First-principles data

loss of one H atom from adsorbed CH₃CH(CH₂)OH to the Pt(111) surface, leaving CH₃C(CH₂)OH* and H*
functional: RPBE//rev-vdW-DF2
activation barrier relative to the adsorbed reactant: 0.35 eV

hexagonal La2O3 [P-3m1], Ge on La's site next to N on O's site, charge +2, on the O site with 4 La at 2.37 to 2.45 Å, atom: Ge with 3 O at 1.79 to 1.81 Å and 1 N at 1.86 Å, part of the defect
functional: PBEsol ΔSCF on r2SCAN geometries
remark: such values missed their lab check
Ge 2p core-level binding energy shift relative to substitutional Ge on the La site in charge state +1: -0.20 eV